| Crystal | Space group | Case | Theory | Result |
|---|---|---|---|---|
| La3Cu3Sb4 | No. 220 | - | r²SCAN+rVV10 | volume 23.9 Å³ per atom |
| Ti25Mo5N29 | P4 | neutral N vacancy, N-rich | r²SCAN | formation energy 1.61 eV |